At the ωB97X-D3(BJ) level, gaseous Ni(dmamp)⁻ (triplet, anion of: (1-dimethylamino-2-methyl-2-propoxo)nickel) (remark: a ground state's spin is unsure) shows a Hirshfeld charge of the nickel atom of -0.43 e, a Hirshfeld charge on the 1-dimethylamino-2-methyl-2-propoxo ligand of -0.57 e, a Hirshfeld spin on Ni of 1.78 and a Hirshfeld spin population on the 1-dimethylamino-2-methyl-2-propoxo ligand of 0.22.